At the PBE+D3(BJ) level, In3Ga9TeSe2S9 (space group P31m) shows an energy of formation of -0.61 eV per atom.
According to LDA, the (0001) surface of hcp lithium metal (space group P6₃/mmc) (5.1 Å film) (remark: doubtful: it includes the strain energy of another functional's geometry) has a surface energy of 0.54 J/m².
At the PBE level, a sheet of Mo4SeS3Te4 (remark: doubtful: the cell and its end members may not have kept one structure) shows an energy of mixing from MoSTe and MoSeTe as such sheets of -2.084 meV/atom.
According to PBE, Se(Pb) (q = 0) in rock-salt lead(II) selenide (space group Fm3̄m) (32-atom cell) (remark: doubtful) has a net spin moment of the cell of 0.174 μB and a largest spin moment on one atom of 0.058 μB.